We ran r²SCAN+rVV10 on a vacuum-separated Hf0.5Zr0.5O2 (011) slab containing 8 cation planes and constructed from the nonpolar orthorhombic structure (space group Pbcn) (indexed on a 4.9 × 5.7 × 5.2 Å cell, Hf and Zr in alternate planes, bare) (remark: not checked against measurements) and found that its interlayer separation Δz between cation planes 1 and 2 (plane 1 on the higher-vacuum-level side) is 1.547 Å, its interlayer separation Δz between cation planes 2 and 3 (plane 1 on the higher-vacuum-level side) is 1.981 Å, its interlayer separation Δz between cation planes 3 and 4 (plane 1 on the higher-vacuum-level side) is 1.986 Å, its interlayer separation Δz between cation planes 4 and 5 (plane 1 on the higher-vacuum-level side) is 1.836 Å, its interlayer separation Δz between cation planes 5 and 6 (plane 1 on the higher-vacuum-level side) is 1.995 Å and its interlayer separation Δz between cation planes 6 and 7 (plane 1 on the higher-vacuum-level side) is 1.954 Å.
We ran r²SCAN+rVV10 on a vacuum-separated ZrO2 (101) slab containing 12 cation planes and constructed from the non-centrosymmetric orthorhombic structure (space group Pca2_1) (polar axis c, with 1 × (OH⁻ added on the positive face and H⁺ added on the negative face) per 37 Å² cell) (remark: not checked against measurements) and found that its distance between cation planes 1 and 2, counting from the positively polarised side is 1.662 Å, its distance between cation planes 2 and 3, counting from the positively polarised side is 1.844 Å, its distance between cation planes 3 and 4, counting from the positively polarised side is 1.838 Å, its distance between cation planes 4 and 5, counting from the positively polarised side is 1.822 Å, its distance between cation planes 5 and 6, counting from the positively polarised side is 1.823 Å and its distance between cation planes 6 and 7, counting from the positively polarised side is 1.831 Å.
We ran r²SCAN+rVV10 on a free-standing HfO2 slab (parent phase: monoclinic P21/c, orientation: (-101), cation layers: 3) (bare) (remark: not checked against measurements; the film left that phase as it relaxed, and what it became depends on the search) and found that its out-of-plane distance between metal-ion layers 1 and 2, numbered from each free surface and averaged over the two is 1.667 Å.